DFT results

compound; space group; case; method; O–Ge nearest-neighbour bond length for charge 0 [Å]; O–Ge nearest-neighbour bond length for charge -2 [Å]
Ge₄SeS₃; P1̄; point defect Oᵢ, alloy with ordered site occupancies; HSE06; 1.72; 1.93